Computed values

Pt12Pd3Ni in P4/mmm, no. 123; r²SCAN; site-resolved magnetic moment (Ni) 1.11 μ_B